| Formula | Space group | System | Theory | Ionisation energy [eV] |
|---|---|---|---|---|
| AgSn2As3 | Cc | (010) surface, 6.4 Å film | HISS | 5.06 |
| MgSnBi2 | I-42d | (110) surface, 14.2 Å film | HSEsol | 4.72 |
| Sr2OTe | Cmcm | (110) face, 12.2 Å thick film | HSE06 | 4.79 |
| SrTe | P63/mmc | (10-10) surface, 15.9 Å film | r2SCAN | 5.39 |